Calculated properties

Formula & System & Method & Remark & Result \\
\hline
cleavage of the Si–N bond of the silicon nitride cluster model Si(NHSiH3)2(OH)-NHSiH3 by H2SO4 in aqueous solution & 3 further explicit waters, etchant at 1 mol/L, its parts already together, associative path & ωB97M-V/SMD//B3LYP-D4 & this method missed its lab check; ωB97M-V's Si-N barriers are far below those from measured etch rates & effective activation Gibbs energy at 25 °C (maximum rise above the lowest preceding minimum, reactants included) 19.1 kJ mol⁻¹; log10 k (Eyring, per bond, k in s⁻¹, 25 °C, 1 M preassociated etchant) 9.5 \\
cleavage of the Si–N bond in the silicon nitride model cluster Si(NH2)3-NH2 by aqueous HF2⁻ in the presence of NH4⁺ & 3 further explicit waters, etchant at 1 mol/L, its parts already together, an alternative to the lowest path found, associative path & ωB97M-V/SMD//B3LYP-D4 & this method missed its lab check; ωB97M-V's Si-N barriers are far below those from measured etch rates & effective activation Gibbs energy at 25 °C (maximum rise above the lowest preceding minimum, reactants included) 30.3 kJ mol⁻¹ \\
aqueous cleavage of the Si-Si bond of Si(SiH3)(PH2)(OH)-SiH3 (a cluster model of silicon with phosphorus) by OH⁻ & 3 further explicit waters, etchant at 1 mol/L, associative path & r2SCAN-D4/SMD//B3LYP-D4 & this method missed its lab check & effective activation Gibbs energy at 25 °C (maximum rise above the lowest preceding minimum, reactants included) 61.7 kJ mol⁻¹; lg(k/s⁻¹) per bond from Eyring theory at 25 °C and c(etchant) = 1 mol/L 2.0 \\
aqueous cleavage of the Si-Cl bond of Si(OSiH3)2(OH)-Cl (a cluster model of SiO2 with leftover Cl) by F⁻ & 3 further explicit waters, etchant at 1 mol/L, associative path & ωB97M-V/C-PCM//B3LYP-D4 & this method missed its lab check & effective activation Gibbs energy at 25 °C (maximum rise above the lowest preceding minimum, reactants included) 19.3 kJ mol⁻¹; lg(k/s⁻¹) per bond from Eyring theory at 25 °C and c(etchant) = 1 mol/L 9.4 \\
splitting of the silicon model compound Si(SiH3)2(OH)-SiH3 at the Si-Si bond by the H2F3⁻ anion in water & 3 further explicit waters, etchant at 1 mol/L, an alternative to the lowest path found, associative path & r2SCAN-D4/SMD//B3LYP-D4 & this method missed its lab check & effective activation Gibbs energy at 25 °C (maximum rise above the lowest preceding minimum, reactants included) 84.4 kJ mol⁻¹ \\
silicon nitride wet-etch step in which water, aided by H3PO4, cleaves the Si-N bond of the model cluster Si(NHSiH3)3-NH2 in aqueous solution & 3 further explicit waters, etchant at 1 mol/L, an alternative to the lowest path found, associative path & LC-ωPBE-D3(BJ)/SMD//B3LYP-D4 & this method missed its lab check; ωB97M-V's Si-N barriers are far below those from measured etch rates & effective activation Gibbs energy at 25 °C (maximum rise above the lowest preceding minimum, reactants included) 66.7 kJ mol⁻¹ \\
the aqueous cleavage of the Si-O bond of SiF3-OSi(CH3)3 (a cluster model of a silylated oxide or low-k film) by water (helped by H3PO4) & 3 further explicit waters, etchant at 1 mol/L, associative path & PBE0-D3(BJ)/SMD//B3LYP-D4 & this method missed its lab check & effective activation Gibbs energy at 25 °C (maximum rise above the lowest preceding minimum, reactants included) 58.9 kJ mol⁻¹; lg(k/s⁻¹) per bond from Eyring theory at 25 °C and c(etchant) = 1 mol/L 2.5 \\
the aqueous cleavage of the Si-O bond of Si(OH)3-OH by HF & 2 further explicit waters, etchant at 1 mol/L, an alternative to the lowest path found, associative path & r2SCAN-D4/SMD//B3LYP-D4 & this method missed its lab check & effective activation Gibbs energy at 25 °C (maximum rise above the lowest preceding minimum, reactants included) 62.0 kJ mol⁻¹ \\
the aqueous cleavage of the Ge-O bond of GeCl2(OH)-OGeH3 (a cluster model of GeO2) by HF & 3 further explicit waters, etchant at 1 mol/L, associative path & ωB97M-V/SMD//B3LYP-D4 & this method missed its lab check; the vibrations don't confirm a saddle & effective activation Gibbs energy at 25 °C (maximum rise above the lowest preceding minimum, reactants included) 40.9 kJ mol⁻¹; lg(k/s⁻¹) per bond from Eyring theory at 25 °C and c(etchant) = 1 mol/L 5.6; log_10 of the per-bond second-order Eyring rate constant (M⁻¹ s⁻¹) at 25 °C in the dilute limit 5.6 \\
aqueous cleavage of the Ga-O bond of Ga(OH)2(H2O)-OSn(OH)3 (a cluster model of an oxide of In, Ga, Zn or Sn, such as IGZO or ITO) by water & 3 further explicit waters, in pure water, hydrolysis & PBE0-D3(BJ)/SMD//B3LYP-D4 & this method missed its lab check; the metal has fewer neighbors than in many solids, so may react far more easily than its film; the metal may hold too few waters; ωB97M-V's barriers on metals are below measured ones; forms with a further bridge, which can be much lower, were left out & effective activation Gibbs energy at 25 °C (maximum rise above the lowest preceding minimum, reactants included) 25.9 kJ mol⁻¹; decadic logarithm of the Eyring–Polanyi rate per bond in s⁻¹ at 25 °C in neat water 8.3 \\
the aqueous cleavage of the Si-N bond of Si(NH2)(OH)2-NH2 (a cluster model of silicon nitride) by water & 3 further explicit waters, in pure water, a second alternative to the lowest path found, associative path & r2SCAN-D4/SMD//B3LYP-D4 & this method missed its lab check; ωB97M-V's Si-N barriers are far below those from measured etch rates & effective activation Gibbs energy at 25 °C (maximum rise above the lowest preceding minimum, reactants included) 41.6 kJ mol⁻¹ \\
aqueous-phase H2O2 oxidation of the Si(SiH3)2(OH)-SiH3 cluster model of Si at its Si-Si bond & 2 further explicit waters, etchant at 1 mol/L, multistep oxidation & r2SCAN-D4/SMD//B3LYP-D4 & this method missed its lab check & effective activation Gibbs energy at 25 °C (maximum rise above the lowest preceding minimum, reactants included) 74.2 kJ mol⁻¹; lg(k/s⁻¹) per bond from Eyring theory at 25 °C and c(etchant) = 1 mol/L -0.2 \\
the aqueous cleavage of the Si-Si bond of Si(OH)3-SiH3 (a cluster model of silicon) by NH3 & 3 further explicit waters, etchant at 1 mol/L, an alternative to the lowest path found, associative path & r2SCAN-D4/SMD//B3LYP-D4 & this method missed its lab check & effective activation Gibbs energy at 25 °C (maximum rise above the lowest preceding minimum, reactants included) 96.6 kJ mol⁻¹ \\
cleavage of the Si–N bond of the silicon nitride cluster model Si(NH2)2F-NHSiH3 by H3PO4 in aqueous solution & 1 further explicit water, etchant at 1 mol/L, an alternative to the lowest path found, associative path & LC-ωPBE-D3(BJ)/SMD//B3LYP-D4 & this method missed its lab check; ωB97M-V's Si-N barriers are far below those from measured etch rates & effective activation Gibbs energy at 25 °C (maximum rise above the lowest preceding minimum, reactants included) 43.3 kJ mol⁻¹ \\
aqueous cleavage of the Si-C bond of SiF-CH2 at a corner of the cage Si4(CH2)6, whose other corners bear H (a cluster model of SiC) by F⁻ & 3 further explicit waters, etchant at 1 mol/L, associative path & LC-ωPBE-D3(BJ)/SMD//B3LYP-D4 & this method missed its lab check & effective activation Gibbs energy at 25 °C (maximum rise above the lowest preceding minimum, reactants included) 187.0 kJ mol⁻¹; lg(k/s⁻¹) per bond from Eyring theory at 25 °C and c(etchant) = 1 mol/L -20.0 \\
aqueous cleavage of the Si-Ge bond of Si(OSiH3)(GeH3)2-GeH3 (a cluster model of SiGe under its native oxide) by water & 3 further explicit waters, in pure water, direct path with no adduct & PBE0-D3(BJ)/SMD//B3LYP-D4 & this method missed its lab check; ωB97M-V's barriers for Ge and SiGe are far above those from measured etch rates & effective activation Gibbs energy at 25 °C (maximum rise above the lowest preceding minimum, reactants included) 84.4 kJ mol⁻¹; decadic logarithm of the Eyring–Polanyi rate per bond in s⁻¹ at 25 °C in neat water -2.0 \\
Si–C scission (cluster: Si(OH)3-CH3, model for: low-k OSG, etchant: aq. HF2⁻) & 3 further explicit waters, etchant at 1 mol/L, associative path & PBE0-D3(BJ)/SMD//B3LYP-D4 & this method missed its lab check; B3LYP-D4 and ωB97M-V disagree, so the saddle may be misplaced & effective activation Gibbs energy at 25 °C (maximum rise above the lowest preceding minimum, reactants included) 156.5 kJ mol⁻¹; lg(k/s⁻¹) per bond from Eyring theory at 25 °C and c(etchant) = 1 mol/L -14.6 \\
aqueous cleavage of the Si-N bond of Si(SiH3)2(NH2)-NHSiH3 (a cluster model of silicon-rich nitride) by acid hydrolysis with H3O⁺ & 3 further explicit waters, etchant at 1 mol/L, associative path & PBE0-D3(BJ)/SMD//B3LYP-D4 & this method missed its lab check; ωB97M-V's Si-N barriers are far below those from measured etch rates & effective activation Gibbs energy at 25 °C (maximum rise above the lowest preceding minimum, reactants included) 28.2 kJ mol⁻¹; lg(k/s⁻¹) per bond from Eyring theory at 25 °C and c(etchant) = 1 mol/L 7.9 \\
Ge wet-etch step modeled by Ge-Ge cleavage of the GeH2(OH)-GeH3 cluster with F⁻(aq) & 3 further explicit waters, etchant at 1 mol/L, an alternative to the lowest path found, associative path & r2SCAN-D4/SMD//B3LYP-D4 & this method missed its lab check; rough, as a constrained structure stands in for a saddle; ωB97M-V's barriers for Ge and SiGe are far above those from measured etch rates & effective activation Gibbs energy at 25 °C (maximum rise above the lowest preceding minimum, reactants included) 109.5 kJ mol⁻¹ \\
aqueous Ge-H bond hydrolysis in Ge(GeH3)3-H (a Ge model cluster) & 3 further explicit waters, in pure water, direct path with no adduct & r2SCAN-D4/SMD//B3LYP-D4 & this method missed its lab check; ωB97M-V's barriers for Ge and SiGe are far above those from measured etch rates & effective activation Gibbs energy at 25 °C (maximum rise above the lowest preceding minimum, reactants included) 177.2 kJ mol⁻¹; decadic logarithm of the Eyring–Polanyi rate per bond in s⁻¹ at 25 °C in neat water -18.3 \\
the aqueous cleavage of the Si-Si bond of SiH2(SiH3)-SiH3 (a cluster model of silicon) by NH2O⁻ & 3 further explicit waters, etchant at 1 mol/L, an alternative to the lowest path found, associative path & LC-ωPBE-D3(BJ)/SMD//B3LYP-D4 & this method missed its lab check & effective activation Gibbs energy at 25 °C (maximum rise above the lowest preceding minimum, reactants included) 83.9 kJ mol⁻¹ \\
Si–C scission (cluster: SiF3-CH3, model for: low-k OSG, etchant: aq. NH2O⁻) & 3 further explicit waters, etchant at 1 mol/L, associative path & LC-ωPBE-D3(BJ)/SMD//B3LYP-D4 & this method missed its lab check & effective activation Gibbs energy at 25 °C (maximum rise above the lowest preceding minimum, reactants included) 126.9 kJ mol⁻¹; lg(k/s⁻¹) per bond from Eyring theory at 25 °C and c(etchant) = 1 mol/L -9.4 \\
the aqueous cleavage of the Ge-Ge bond of Ge(GeH3)(OH)2-GeH3 (a cluster model of germanium) by NH2O⁻ & 3 further explicit waters, etchant at 1 mol/L, associative path & ωB97M-V/SMD//B3LYP-D4 & this method missed its lab check; ωB97M-V's barriers for Ge and SiGe are far above those from measured etch rates & effective activation Gibbs energy at 25 °C (maximum rise above the lowest preceding minimum, reactants included) 71.9 kJ mol⁻¹; lg(k/s⁻¹) per bond from Eyring theory at 25 °C and c(etchant) = 1 mol/L 0.2; log_10 of the per-bond second-order Eyring rate constant (M⁻¹ s⁻¹) at 25 °C in the dilute limit 0.5 \\
aqueous cleavage of the Si-O bond of Si(OH)2-O in the ring Si(OH)2O(Si(OH)2O) (a cluster model of strained SiO2) by water & 3 further explicit waters, in pure water, associative path & LC-ωPBE-D3(BJ)/SMD//B3LYP-D4 & this method missed its lab check & effective activation Gibbs energy at 25 °C (maximum rise above the lowest preceding minimum, reactants included) 16.4 kJ mol⁻¹; decadic logarithm of the Eyring–Polanyi rate per bond in s⁻¹ at 25 °C in neat water 9.9 \\